First-principles data

r2SCAN+rVV10 predicts that Ce₃BiTe₂ (P3̄m1, #164) has a nearest neighbours (Ce–Te) of 3.23 Å and a nearest neighbours (Ce–Bi) of 3.24 Å. r2SCAN+rVV10 gives AgInHfTe₃ (Cmcm, #63) a nearest neighbours (Ag–Te) of 2.72 Å, a nearest neighbours (Hf–Te) of 2.93 Å and a nearest neighbours (In–Te) of 3.34 Å. r2SCAN+U gives SrAgPuCl₆ (P3̄1c, #163) a nearest neighbours (Pu–Cl) of 2.74 Å, a nearest neighbours (Ag–Cl) of 2.81 Å and a nearest neighbours (Sr–Cl) of 2.89 Å. r2SCAN predicts that Y₂MgInN (P4/mmm, #123) has a nearest neighbours (Mg–N) of 2.20 Å, a nearest neighbours (Y–N) of 2.41 Å and a nearest neighbours (Y–In) of 3.26 Å. r2SCAN predicts that ScZrP2 (R-3m) has a nearest neighbours (Sc–P) of 2.64 Å and a nearest neighbours (Zr–P) of 2.65 Å. r2SCAN+rVV10 predicts that K3Y2UTe6 (C2/m) has a nearest neighbours (Y–Te) of 3.10 Å, a nearest neighbours (U–Te) of 3.17 Å and a nearest neighbours (K–Te) of 3.45 Å. r2SCAN+rVV10 predicts that Tl₂Hg₂UI₆ (C2/m, #12) has a nearest neighbours (U–I) of 3.01 Å, a nearest neighbours (Tl–I) of 3.42 Å and a nearest neighbours (Hg–I) of 3.64 Å. r2SCAN predicts that PdCu₄Al₂ (I4/mmm, #139) has a nearest neighbours (Cu–Cu) of 2.49 Å, a nearest neighbours (Cu–Al) of 2.53 Å and a nearest neighbours (Pd–Al) of 2.63 Å.